At the PET-OMat-S (machine-learned potential) level, the point defect v_Cu[0] in copper thiochromite (CuCr2S4) (I41/amd, #141) (28-atom cell, from the pure elements) shows a defect formation energy of 1.24 eV.